[r2SCAN meta-GGA] Ag₂In intermetallic (No. 62), (010) face, 4.2 Å film: E_vac − E_F = 4.14 eV